Simulation summary

We ran r2SCAN+rVV10 on one CO molecule in standard-density a-SiO$_{2}$ network prepared by the bond-switch technique (at one cell's bottleneck, in a ring of 10 Si and 10 O atoms, centred 2.5 Å from the nearest atom of the undisturbed glass, closest contact O to O 2.68 Å, at the transition state) (remark: the glass is a bond-switching model) and found that its rigid-host harmonic ω$_{max}$ of the guest is 2160 cm⁻¹, its 2nd highest guest harmonic frequency in the frozen-host approximation is 300 cm⁻¹, its 3rd highest harmonic normal-mode frequency of the gas species with the glass network fixed is 200 cm⁻¹, its rigid-host harmonic frequency ω of guest mode 4 (in descending order of frequency) is 150 cm⁻¹ and its rigid-host harmonic frequency ω of guest mode 5 (in descending order of frequency) is 80 cm⁻¹.
When the surface reaction Ru(C$_{2}$H$_{5}$)_ads → Ru(CH$_{3}$CH)_ads + H_ads on single-crystal Ru(10$\bar{1}$5) is calculated with r2SCAN+rVV10//rev-vdW-DF2 (remark: this method puts whole depositions too far uphill), the surface reaction energy ΔE, each adsorbate in its own cell is -0.28 eV.